formula & system & functional & remark & result \\
\hline
amorphous In-Ga-Zn oxide (In:Ga:Zn = 2:1:2) & O atom (neighbours Ga at 1.81 Å (which has 4 O), Zn at 2.06 Å (3 O), In at 2.44 Å (6 O), In at 2.44 Å (6 O); 3.13 Å from the defect) at an O vacancy with one H 2.1 Å away (charge -1; as H on metal; the missing O was bonded to 3 In and 1 Zn; the metals nearest to the vacant site are Zn at 1.7 Å, In at 1.7 Å, In at 2.1 Å, In at 2.6 Å and Zn at 3.6 Å) & r2SCAN ΔSCF & not checked against measurements; a learned potential made the glass; it may ionize in a larger cell; metals trap two of the electrons, and in HSE06 such forms are almost never as stable as charge +1; without the cell's charged background, about 0.2 eV higher per unit of positive charge & core-level O 1s binding-energy shift (relative to its element's mean in the defect-free film) 0.11 eV \\
amorphous indium-zinc oxide (1:5 In:Zn) & O atom (neighbours Zn at 1.94 Å (which has 4 O), Zn at 1.95 Å (3 O), Zn at 2.02 Å (4 O), Zn at 2.11 Å (4 O); 3.54 Å from the defect) at an O vacancy holding one H (charge -1; as H on metal; the missing O was bonded to 1 In and 3 Zn; nearest metals Zn at 1.9 Å, Zn at 2.0 Å, Zn at 2.1 Å, In at 2.6 Å and Zn at 3.1 Å) & HSE06 on r2SCAN geometries & such values missed their lab check; a learned potential made the glass; metals trap two of the electrons, and in HSE06 such forms are almost never as stable as charge +1 & quadrupole coupling C_Q of ¹⁷O -2.16 MHz; field-gradient asymmetry η 0.69 \\
vacancy-compensated Ca-doped Pca2₁ Hf$_{0.5}$Zr$_{0.5}$O$_{2}$, Ca on 6.25% of cation sites and vacancies on 3.12% of O sites & biaxially strained (0%) (111) film, single Hf$_{15}$Zr$_{15}$Ca$_{2}$O$_{62}$ SQS, coherent polarization reversal, O-crossing path through Pbcm (cation planes traversed) & DFT (PBEsol) & the same calculation in r2SCAN+rVV10 missed its lab check; real films switch at far lower fields & intrinsic coercive field from the path's steepest slope (forward) 18.8 MV/cm; intrinsic coercive field from the path's steepest slope (backward) 18.1 MV/cm \\
gas-phase ligand-exchange intermediate (reactants MoH(O)$_{2}$Br + BH$_{3}$, products MoH$_{2}$(O)$_{2}$ + BH$_{2}$Br) & singlet state, old and new bonds both present & ωB97M-V//ωB97X-D3(BJ) & not checked against measurements & enthalpy at 298 K relative to the separated reactants -77.7 kJ/mol \\